1. AuIn<sub>5</sub> (space group #123): MS2 (remark: doubtful: it includes the strain energy of another functional's geometry) E<sub>f</sub> -0.04 eV per atom
2. B<sub>5</sub>N<sub>4</sub>Sb (space group #82): RPA@r2SCAN E<sub>f</sub> -0.13 eV per atom
3. AgCu<sub>4</sub> (space group #87): SCAN+rVV10 (remark: doubtful: it includes the strain energy of another functional's geometry) E<sub>f</sub> 0.08 eV per atom
4. RbKAgSb (space group #40): r²SCAN E<sub>f</sub> -0.49 eV per atom
5. NaLi3S2 (space group P-4m2): GGA-PBEsol E<sub>f</sub> -1.23 eV per atom
6. MgCrCl<sub>6</sub> (space group #148): HSE06 E<sub>f</sub> -1.23 eV per atom
7. In3Ga2P3As2 (space group R3m): GGA-PBEsol E<sub>f</sub> -0.23 eV per atom
8. sodium phosphide (space group #191): PET-OMat-S (machine-learned potential) E<sub>f</sub> -0.30 eV per atom; vs expt.: Na3P (Na3As type, P63/mmc): formation enthalpy = -32 kcal/mol
9. Zr<sub>2</sub>VN (space group #71): LAK (remark: doubtful: it includes the strain energy of another functional's geometry) E<sub>f</sub> -0.84 eV per atom
10. lead(II,IV) oxide (space group #14): r²SCAN (remark: doubtful: it includes the strain energy of another functional's geometry) E<sub>f</sub> -1.12 eV per atom; vs expt.: Pb3O4 (P42/mbc): formation enthalpy = -718.4 kJ/mol (298.15 K)
11. PtGeSi (space group #189): PET-OMat-S (machine-learned potential) E<sub>f</sub> -0.15 eV per atom
12. NaCu<sub>3</sub>O<sub>2</sub> (space group #3): HSE06 E<sub>f</sub> -0.71 eV per atom
13. ordered Sn<sub>0.5</sub>Ge<sub>0.125</sub>Si<sub>0.375</sub> (space group #160): PET-OMat-S (machine-learned potential) E<sub>f</sub> 0.19 eV per atom
14. Au<sub>2</sub>InBS<sub>4</sub> (space group #82): LDA (remark: doubtful: it includes the strain energy of another functional's geometry) E<sub>f</sub> -0.27 eV per atom
15. CaTaIr (space group #129): GGA-PBEsol E<sub>f</sub> -0.37 eV per atom
16. ordered Cd<sub>0.75</sub>Zn<sub>0.25</sub>O (space group #139): r²SCAN E<sub>f</sub> -1.28 eV per atom